Simulation summary

Task: estimate the r²SCAN result for neutral fluorine in an interstitial position in RbMgIrCl6 (P312, #149) (supercell size: 27 atoms).
Answer: largest displacement of a host atom 2.417 Å